Simulation summary

RPBE at r²SCAN's lattice gives a defect pair of yttrium-site aluminum and oxygen-site fluorine in cubic Y2O3 (charge -1, C1 symmetry) (remark: the structure may be metastable in r2SCAN) a mean Al–O distance (defect Al to 3 O neighbours) of 1.849 Å and a mean F–Y distance (defect F to 2 Y neighbours) of 2.285 Å.